First-principles data

Crystal, Space group, Theory, Strain ε of the best symmetry-retaining coincidence lattice with SrTiO3(001) [%], Minimal coincident interface area (MCIA) with SrTiO3(001) at 2% tolerance [Å²], ε_misfit for the best simple lattice match to SrTiO3(001) without symmetry breaking [%], Lattice mismatch strain with the SrTiO3(001) substrate at the best simple match [%]
IrBa2O4, "I4/mmm, No. 139", DFT-r2SCAN, 2.6, 198, 2.62, 2.6